Calculated properties

FeCr$_{2}$IrO$_{8}$ (space group Cmmm, orthorhombic)
functional: r2SCAN+U
magnetic moment at the Fe site: 3.90 μ_B
magnetic moment at the Cr site: -1.88 μ_B
magnetic moment at the Ir site: 0.46 μ_B

ErNiO$_{3}$ perovskite (space group P2$_{1}$/c, monoclinic)
functional: r2SCAN+U
5d-projected electron count per Er site in the occupied bands: 1.2
normalized first moment of the occupied Er 5d projected density of states about the VBM: -3.59 eV
3d-projected electron count per Ni site in the occupied bands: 8.1
normalized first moment of the occupied Ni 3d projected density of states about the VBM: -3.71 eV
2p-projected electron count per O site in the occupied bands: 5.0
normalized first moment of the occupied O 2p projected density of states about the VBM: -3.01 eV

Ba$_{2}$TmO$_{3}$F (space group P4/nmm, tetragonal)
functional: DFT-HSE06
remark: 4f levels left out
calculated bandgap energy: 4.98 eV

Tl$_{3}$YAc$_{2}$S$_{6}$ (space group C2/m, monoclinic)
functional: r2SCAN+rVV10
electron effective mass along a direction 9° from [100]: 0.60 mₑ
electron effective mass m$_{e}$* along the b direction: 0.89 mₑ
electron effective mass in a direction tilted 9 degrees from the perpendicular to the ab plane: 2.0 mₑ

TlMnFe2Br8 (space group No. 8)
functional: r2SCAN+U+rVV10
m$_{e}$*: 7.00 mₑ

Cu$_{2}$Cr$_{2}$O$_{7}$ (space group Fdd2, orthorhombic)
functional: r2SCAN+U
calculated bandgap energy: 0.45 eV

MgNiAu$_{2}$O$_{6}$ (space group C2/c, monoclinic)
functional: r2SCAN+U
ρλ product along the least favorable axis: 118 ×10⁻¹⁶ Ω m²
spin polarization P of the electric current: 100 %

TiFeIrAl (space group F$\bar{4}$3m, cubic)
functional: DFT-HSE06
calculated smallest direct band-gap energy E$_{g}$,dir: 1.75 eV
calculated band gap including spin-orbit coupling: 1.55 eV
calculated min. direct gap (incl. SOC): 1.70 eV